Simulation summary

| compound | symmetry | case | functional | remark | result |
|---|---|---|---|---|---|
| Ti5FeN6 (titanium iron nitride) | C2/m, monoclinic | (010) surface plane, 4.5 Å thick film | r2SCAN meta-GGA | not the ground state | surface energy 3.3 J/m2 |
| PdAuNiSn2 intermetallic | P3m1, trigonal | - | vdW-DF3-opt1 | - | calculated band gap 0.0 eV |
| Ti2RhSi2 (titanium rhodium silicide) | P4/mbm, tetragonal | - | DFT-LDA | - | density of states within about 0.2 eV of the Fermi level 0.587 states/eV per atom |
| NaCd2InS4 (sodium cadmium indium sulfide) | I-42m, tetragonal | (100) surface plane, 12.1 Å thick film | GGA-PBEsol | - | ionization energy 5.8 eV |
| SiS | Cmc21 | sheet, 1 layer | HISS | - | calculated smallest direct gap 1.369 eV |
| hcp Ru | P6_3/mmc, hexagonal | Mg(Ru), 1/36 substitution | r2SCAN meta-GGA | - | density of states within about 0.4 eV of the Fermi level 0.817 states/eV per atom |
| NbWMoS6 (niobium tungsten molybdenum sulfide) | P3m1, trigonal | As(S) (site 1 of 6), 1/24 substitution | rVV10 | - | substitution energy 2.2 eV |
| Hf1 P2 Sb2 Zr3(11-20) | P3m1, trigonal | 9.5 Å thick film | SG4 | doubtful: it includes the strain energy of another functional's geometry | surface energy 1.8 J/m2 |
| RhCu intermetallic | I4_1/amd, tetragonal | (001) surface plane, 11.1 Å thick film | HSE12 | doubtful: it includes the strain energy of another functional's geometry | surface energy 2.1 J/m2 |
| WPd7 intermetallic | I4/mmm, tetragonal | Cu(Pd) (next to 8 Pd and 4 W), dopant: Cu, 14.3% | AM05 | - | density of states within about 0.4 eV of the Fermi level 0.958 states/eV per atom |
| VNi7 intermetallic | P-6m2, hexagonal | neutral Va(Ni) (site 2 of 3), Ni-rich limit, 24-atom supercell | HSE06 hybrid DFT | doubtful: it includes the strain energy of another functional's geometry | defect formation energy 1.3 eV |
| Mg2Pd2In3 intermetallic | C2/m, monoclinic | - | GGA-PBEsol | - | elastic Debye temperature 256.1 K |
| LaMnSi | P4/nmm | (100) surface, 10.0 Å film | rev-vdW-DF2 | - | density of states within about 0.2 eV of the Fermi level 0.815 states/eV per atom; spin polarisation near the Fermi level -14.23 %; largest spin moment on one atom 2.063 μB |
| TeAsI | P21/m | - | MACE-MPA-0+D3(BJ) (machine-learned potential) | without LO-TO splitting | top optical phonon 220 cm-1 |
| double perovskite Ca2CoTeO6(010) | - | 11.2 Å thick film | r2SCAN meta-GGA | - | electron affinity 4.6 eV |
| LaNiRuGe2 (lanthanum nickel ruthenium germanide) | I-4m2, tetragonal | neutral Ru(Ge), cell size N_atoms = 25 | HSE06 hybrid DFT | - | density of states within about 0.4 eV of the Fermi level 0.437 states/eV per atom |
| Hf1 Pt2 Se4 Te2 | P1, triclinic | - | rev-vdW-DF2 | - | lattice constant a 3.817 Å; lattice constant b 5.967 Å; lattice constant c 9.748 Å; density 8.693 g/cm³; mean distance to the nearest neighbour 2.596 Å; mean distance from Te to its 3 nearest neighbours 2.754 Å |
| Sc2TiZnN | P4/mmm | - | vdW-DF3-opt2 | - | density of states within about 0.4 eV of the Fermi level 0.617 states/eV per atom |
| Cs4BeP2 (cesium beryllium phosphide) | R-3m, rhombohedral | neutral Va(Cs) (16-fold site), cell size N_atoms = 28 | mBEEF | - | largest spin moment on one atom 0.056 μB |
| NaGaO2 | - | (010) film, about 7 Å thick | GGA-PBEsol | - | ionization energy 5.8 eV |
| Cs2Pt2NiSe4 (cesium platinum nickel selenide) | Fmmm, orthorhombic | - | r²SCAN+rVV10 | - | volume 28 Å³/atom |
| WTi2VO8 (tungsten titanium vanadium oxide) | Cmmm, orthorhombic | (100) surface plane, 9.8 Å thick film | GGA-PBEsol | not the ground state | surface energy 0.9 J/m2 |
| Al2 As1 In3 P4(100) | C2, monoclinic | 18.2 Å thick film | r2SCAN meta-GGA | - | ionization energy 4.7 eV |
| C1 N3 Nb4 Ta4 | P3m1, trigonal | neutral C(N) (site 3 of 3), cell size N_atoms = 48 | HSE06 hybrid DFT | - | density of states within about 0.4 eV of the Fermi level 0.339 states/eV per atom |